DFT results

compound, space group, theory, remark, result
ordered W0.5Mo0.5Pt, "P4/mmm, tetragonal", DFT-PBEsol, -, "bulk resistivity × MFP, directional mean 7.475 10⁻¹⁶ Ω m²; basal-plane ρλ 6.779 10⁻¹⁶ Ω m²; ρλ product along [001] 9.405 10⁻¹⁶ Ω m²; Poisson's ratio (Voigt–Reuss–Hill average) 0.280; longitudinal wave speed c_L in a polycrystal 5.331 km/s; v_t (polycrystal) 2.948 km/s"
Si1 Ti1 Zn2, "P4/mmm, tetragonal", optB88-vdW, -, calculated E_gap 0.00 eV
Be2 Hg2 Mg1 S6 Zn1, "Cm, monoclinic", DFT-PBEsol, -, mean high-frequency relative permittivity 6.477; mean long-wavelength refractive index 2.545
Cu4 Hf1 W1, "F-43m, cubic", DFT (LDA), doubtful, ΔH_f 0.13 eV/atom
ordered KSe0.5S0.5, "P63mc, hexagonal", DFT-r2SCAN, -, volume 32.1 A^3/atom
Co1 Ga3 Ti2, "P4/mmm, tetragonal", DFT-HSE06, -, total magnetic moment per atom 0.05 μ_B/atom
Bi1 F1 Te1, "P63mc, hexagonal", DFT-PBEsol, without LO-TO splitting, highest phonon wavenumber at q = 0 (without LO–TO splitting) 212 cm^-1
Ir1 Mo2 Ni1, "P4/mmm, tetragonal", DFT-r2SCAN, -, ρ(300 K) 13.4 μΩ cm